IrIn4 [I4/mmm] was studied in DFT-r2SCAN, where its crystallographic density Dx equals 8.82 g/cm³, its cohesive energy per atom equals 3.49 eV atom⁻¹ and its N(EF) equals 0.62 per eV per atom.